formula; case; method; core-level Ru 3d5/2 binding energy (from the Fermi level, calibrated to one measured line) [eV]; core-level Ru 3d5/2 binding-energy shift (relative to the substrate's own line) [eV]
clean (0001) surface of ruthenium; "surface Ru atom (bonded to 9 Ru, and to O of the adsorbate; level with the adsorbate-free surface's top heavy atom) beside intact adsorbed H2O, coverage 0.99 × 10¹⁴ cm⁻²"; PBEsol ΔSCF on r²SCAN+rVV10 geometries; 279.85; -0.14